Simulation summary

Q: What does r2SCAN+U give for NiScSbO5 (#9)?
A: The magnetic moment is 0.0 μB/atom.

Task: estimate the r²SCAN result for Ga2HfO3 (#14).
Answer: density 7.60 g/cm³, energy above competing phases 50 meV/atom, cohesive energy 5.87 eV/atom and states at Fermi level 0.05 per eV per atom